Within DFT (PBEsol), PbCdSnTe3 (space group Cm) (+4.5% strain along [100], no Poisson relaxation) is found to have an energy relative to the unstrained cell of 12.24 meV/atom and a uniaxial stress, positive in tension of 2.174 GPa.

NiZnSn2 (space group P-3m1) (-2% (0001) biaxial strain) was studied in SevenNet-l3i5 (machine-learned potential), where its volume equals 19.5 Å³/atom.

Within r2SCAN meta-GGA, Al3GaO6 (space group Cm) (+4.5% biaxial strain in the (010) plane, other dimensions held) is found to have a lowest optical phonon at the zone centre (negative if imaginary) of 149.2 cm⁻¹.

Within r2SCAN meta-GGA, a sheet of InSbSeTe2 (remark: doubtful) is found to have an ionization potential of 5.31 eV.

B6N5P (space group P-62m) was studied in GFN1-xTB (tight binding), where its elastic constant C33 equals 17.75 GPa and its elastic constant C44 equals 2.29 GPa.

Within HSE06@PBE, InGaAl2Sb4 (space group Cm) is found to have a theoretical smallest direct gap of 0.924 eV.

Ni2GaBi (space group Pmc2_1) (+2.4% strain along [001], no Poisson relaxation) was studied in DFT (PBEsol), where its theoretical band gap equals 0.00 eV.

ordered InSe0.75S0.25 (space group P3m1) (+2% (0001) biaxial strain, out-of-plane dimension fixed) was studied in PBE+D3(BJ), where its mean distance to the nearest neighbour equals 2.651 Å, its shortest distance from Se to its first shell of neighbours equals 2.671 Å and its longest distance from Se to its first shell of neighbours equals 2.674 Å.